Calculated properties

At the PET-OMAD-S (machine-learned potential) level, MgZnC2N4 (R-3m) (2 + 2 superlattice) shows an E_form of -0.4 eV/atom. At the PET-OMat-S (machine-learned potential) level, SrMg2Ge2 (I4/mmm) shows an E_form of -0.5 eV/atom.